Task: estimate the rev-vdW-DF2 result for the band of the rock of CH3 bonded to Si (mixed with the antisymmetric Si-C stretch of CH3 bonded to Si; motion of the slab's own bonds; the 3rd highest in wavenumber of 3 such; 2 modes per cell) at the reacting site after the step O-H* + SiMe3(NMe2) → O-SiMe3* + HNMe2 on (101̄0) surface of α-quartz SiO₂ bearing 7.6 vicinal silanols per nm² (lateral cell size 1.3 nm²) (remark: not checked against measurements; the product may have lower forms; less sure, as it couples to atoms that were held).
Answer: I_IR per cell (E ⊥ surface) 1.8 km/mol

Task: estimate the hybrid DFT (HSE06) result for a Zn atom occupying an Al lattice site adjacent to a Mg atom occupying an Al lattice site in alpha-Al₂O₃ [R3̄c] (charge -1, spin 1/2, about C1 symmetry, nucleus: Mg with 6 O at 1.93 to 2.09 Å, part of the defect, 1.98 Å from the atom with the most spin) (remark: HSE06, which gave the structure, may spread the hole too far; the sign means little, as η is near 1).
Answer: ²⁵Mg quadrupolar coupling constant C_Q 4.23 MHz and asymmetry parameter η 0.94

Q: What does optB88-vdW on rev-vdW-DF2 geometries give for an ordered monolayer of the alcohol C10H5F17O (R-OH → RO* + H*, R = 1H,1H,2H,2H-perfluorodecyl, H* on a surface anion) on clean MgO(100) (coverage 3.25 molecules nm⁻², 2 per surface cell) (remark: not checked against measurements; protons moved, so the layer isn't quite the equation's product)?
A: The monolayer formation energy per molecule from the uncoated substrate and the vapor (negative values favorable) is -2.03 eV.

Task: estimate the HSE06-D3(BJ)//r2SCAN+rVV10 result for the ligand transfer F* + Al(NMe2)3 → NMe2* + AlF(NMe2)2, which hands NMe2 to a top Li atom (originally bonded to 5 F) on LiF(100) surface (lateral cell area of 1.18 nm²) (remark: r2SCAN+rVV10 missed its lab check on barriers; a higher saddle may lie on the way; a lower path may exist; a surface atom is also pulled from its site; the saddle may be that of another motion).
Answer: activation energy from the adsorbed state 2.49 eV, TS energy relative to separated reactants 0.70 eV and reverse barrier from the adsorbed products 0.49 eV

Q: What does LAK on r2SCAN geometries give for an O atom (bonded to 4 Ga at 1.91 to 2.11 Å) in a-Ga₂O₃ (quenched, defect-free, sample ID 7) (remark: such values missed their lab check; a learned potential made the glass)?
A: The ¹⁷O NMR quadrupolar coupling parameter C_Q is 2.03 MHz.

Task: estimate the DFT (LDA) result for wurtzite Al0.75Sc0.25N with Hf on 6.25% of the cation sites and compensating vacancies on 2.08% of the cation sites ((0001) film at 0% biaxial strain, one quasi-random Al32Sc12Hf3N48 cell, uniform polarization reversal through the layered hexagonal structure) (remark: not checked against measurements).
Answer: polarization reversal barrier 153.3 meV per formula unit, energy of the polarization-reversed state with respect to the starting state, for a fixed dopant arrangement 9.2 meV per formula unit and half of the polarisation reversal 2P_s along the c-axis 99.5 μC/cm²

Task: estimate the DFT (r2SCAN) result for an extra Zr atom in amorphous Si3N4 (charge 0, mean over cells' lowest sites) (remark: this method missed its lab check; a learned potential made the glass; the guest binds to a flaw of the glass in some cells).
Answer: separation of the zirconium atom from its closest neighbor 2.12 Å

Q: What does r2SCAN+rVV10 give for GaN(101̄0) with one NH₂ on each top Ga and one H on each top N, after 6.1 NH₂ per nm² are replaced by Cl (lateral cell area of 0.99 nm²)?
A: The E_VBM − E_vac for the upper half of the slab is -7.07 eV and the E_CBM − E_vac for the slab's top half is -4.80 eV.

Q: What does RPBE on rescaled rev-vdW-DF2 geometries give for outward diffusion of H at the Si-terminated hexagonal MoSi2(10-11) surface (the most weakly bound atom of an adsorbed layer of 9.8 H atoms/nm² (7 per cell), with the others left on the surface, from its most stable site up to 2.15 Å deep to that on the surface) (remark: not checked against measurements)?
A: The ZPE-uncorrected overall barrier is 0.16 eV.

Task: estimate the r2SCAN molecular dynamics result for one impact of a neutral 50 eV Ar atom on clean Mo(110) surface (incidence angle 55° from the surface normal, impact parameters 1.26 and 1.00 Å to two top-layer Mo atoms, slab at 0 K, depth measured from the topmost host atom, positive inward) (remark: one trajectory, not a mean).
Answer: lattice kinetic energy of the slab at time 26 fs 0.02 eV, lattice kinetic energy of the slab at time 30.4 fs 0.15 eV, lattice kinetic energy of the slab at time 40.1 fs 5.91 eV, lattice kinetic energy of the slab at time 45.5 fs 9.17 eV, lattice kinetic energy of the slab at time 51.7 fs 16.42 eV and lattice kinetic energy of the slab at time 68.1 fs 9.42 eV

Q: What does r2SCAN+rVV10 on rev-vdW-DF2 geometries give for an ordered monolayer of the silanetriol C11H26O4Si (O-H* + R-Si(OH)3 → O-Si(OH)2R* + H2O, R = 11-hydroxyundecyl) on 4H-SiC(0001) surface with 1 ML OH (one per outermost Si atom) (remark: this kind of calculation missed its lab check; on the hexagonally stacked one of this polytype's two terraces; the silanes aren't cross-linked)?
A: The packing density with the lowest energy per molecule among 3.49, 4.07 and 4.88 is 4.07 molecules/nm².

Q: What does r2SCAN + T-matrix and Boltzmann transport give for Fe on Hf's site in monoclinic HfO2 [P21/c] (charge -2, 4 unpaired electrons, no free-carrier scattering, 1e20 defects/cm³) (remark: this method missed its lab check on dopants that give free carriers; the defect's scattering is probably a little low; leaves out scattering by the defect's spin or reorientation; the host's anharmonic force constants fit less well than usual)?
A: The mean phonon-defect scattering rate τ⁻¹ at a frequency of 1.5 THz is 4.1 ns⁻¹, the mean phonon-defect scattering rate τ⁻¹ at a frequency of 2 THz is 14 ns⁻¹, the mean phonon-defect scattering rate τ⁻¹ at a frequency of 3 THz is 47 ns⁻¹, the mean phonon-defect scattering rate τ⁻¹ at a frequency of 4 THz is 58 ns⁻¹, the mean phonon-defect scattering rate τ⁻¹ at a frequency of 6 THz is 54 ns⁻¹ and the mean phonon-defect scattering rate τ⁻¹ at a frequency of 8 THz is 89 ns⁻¹.

Task: estimate the r2SCAN on r2SCAN+rVV10 geometries result for an F atom (bonded to Si; F-Si 1.63 Å) of intact adsorbed SiF4 on bare (1̄11) surface of monoclinic ZrO₂ (coverage 0.75 × 10¹⁴ cm⁻²) (remark: at best metastable, as a reacted form is lower).
Answer: initial-state Bader charge of F (no core hole) -0.85 e, final-state Bader charge of F, including the core-hole charge -0.03 e and gain in QTAIM electron population of the adsorbate due to the core hole (exaggerates the charge transfer) 0.13

Q: What does DFT (r2SCAN) give for a free-standing 0.63 nm thick (10-11) film of Re [P63/mmc] (6 atomic layers, both faces Re-terminated and cut 0.35 Å above the next layer, 300 K, current along [1-210]) (remark: not checked against measurements)?
A: The width-normalized ballistic conductance at ΔE_F = -0.2 eV is 10.1 G₀/nm, the width-normalized ballistic conductance at ΔE_F = -0.1 eV is 10.4 G₀/nm, the width-normalized ballistic conductance at ΔE_F = +0.1 eV is 11.1 G₀/nm and the width-normalized ballistic conductance at ΔE_F = +0.2 eV is 11.5 G₀/nm.

Q: What does r2SCAN-D4//ωB97X-D3(BJ) give for the post-reaction complex for the gas-phase ligand metathesis Ni(CH₂CHCH₂)₂ + SiCl(CH₃)₃ → Ni(CH₂CHCH₂)Cl + Si(CH₂CHCH₂)(CH₃)₃ (singlet state) (remark: not checked against measurements)?
A: The 298 K enthalpy referenced to the isolated reactants is -4.8 kJ/mol.

Q: What does LAK on r2SCAN geometries give for an In atom (neighbours O at 2.07, 2.07, 2.11, 2.16 and 2.23 Å; nearest metal In at 3.21 Å; 4.39 Å from the defect) at an O vacancy with one H 2.4 Å away (charge 0; as H on metal; the missing O was bonded to 3 In and 1 Ga; the metals nearest to the vacant site are Ga at 1.6 Å, In at 2.3 Å, In at 2.5 Å, In at 3.6 Å and Ga at 3.8 Å) in amorphous indium gallium zinc oxide with an atomic ratio of In:Ga:Zn = 3:1:1 (remark: not checked against measurements; a learned potential made the glass; it may ionize in a larger cell; the isotropic part lacks core polarization; this form is never the stable one in HSE06)?
A: The ¹¹⁵In isotropic hyperfine coupling constant is 117 MHz, the A_min(¹¹⁵In) (hyperfine principal value of smallest magnitude) is 115 MHz, the ¹¹⁵In hyperfine coupling tensor principal component (intermediate in magnitude) is 116 MHz and the principal hyperfine parameter A_ii of ¹¹⁵In (largest in magnitude) is 121 MHz.

Task: estimate the hybrid DFT (HSE06) result for a Pt atom occupying a Zn lattice site in TeZn [F4̄3m].
Answer: shortest Pt–Te separation, defect charge -2 2.57 Å and off-center displacement of Pt (charge state -2) 0.03 Å

Task: estimate the DFT-PBEsol result for the Zn impurity at the Mo(110)/bcc-Ta(110) coincidence-site-lattice interface (one impurity atom per 0.63 nm², near-coincidence match of 9:8 surface cells, in-plane rotation 19.5°, misfit accommodated by straining the tantalum 1.1% and 1.1%) (remark: the same calculation in r2SCAN missed its lab check; an idealized interface, with no sites tried inside the Ta; an atom of the conductor has entered the other material).
Answer: solute-induced change in the work of separation per solute atom in the Rice-Wang model, solute on the Ta side after fracture (negative = embrittling) -1.56 eV

Task: estimate the PBEsol on r2SCAN geometries result for Sb diffusion by exchange with a vacancy in Ir [Fm3̄m] (substitutional on the Ir site, paired with V_Ir) (remark: the same calculation in r2SCAN missed its lab check on differences between solutes).
Answer: E_a for diffusion, equilibrium c_v 4.06 eV and diffusion activation energy at constant vacancy concentration 2.22 eV

Task: estimate the ωB97M-V//r2SCAN+rVV10 result for RuCp2 adsorbed on GaAs(100)-(2×2), ending in As-S pairs (molecularly adsorbed at 0.78 per nm²) (remark: not checked against measurements).
Answer: E_ads (negative for stable adsorption) -0.77 eV

Q: What does DFT (r2SCAN) give for carbon diffusion in the Ru lattice (remark: this method missed its lab check)?
A: The relative energy of substitutional C, referenced to the most stable C state there is 1.90 eV and the relative energy of interstitial C, referenced to the most stable C state there is 0.00 eV.

Task: estimate the RPBE result for diffusion of the pair of substitutional Ta and a vacancy on Al sites along the Σ3 (112)[1-10] symmetric tilt grain boundary in L12 Al3Sc (remark: not checked against measurements).
Answer: activation energy for migration along [11̄0] 2.37 eV, activation energy for migration along [111̄] 2.36 eV, minimum migration barrier over directions, relative to the bulk value 0.84 eV and migration barrier in the easiest direction minus the bulk's, plus the segregation energy -0.51 eV

Q: What does B2GP-PLYP-D3(BJ)//ωB97X-D3(BJ) give for gaseous BCl2(NiPr2) (name: dichloro(diisopropylamino)borane) (remark: not checked against measurements)?
A: The first adiabatic ionization energy is 8.54 eV.

Task: estimate the PBEsol ΔSCF on HSE06 geometries result for an O atom (bonded to 2 Ge at 1.73 to 1.79 Å with an angle of 136°; 3.6 Å from the defect's centre; 0.5 Å into the amorphous GeO2 from the interface) at a Ge dangling bond (backed by three Ge) (charge 0; spin moment 1 μB; 1.0 Å into the Ge from the interface) in a stack of GeO₂/Ge(111) interface (remark: atoms' shifts narrowly missed their lab check; one small model of the interface).
Answer: initial-state component of the O 1s CLS vs. the same atom in the defect-free cell 0.01 eV and ΔE_B^final(O 1s), screening term only, vs. the same atom without the defect -0.02 eV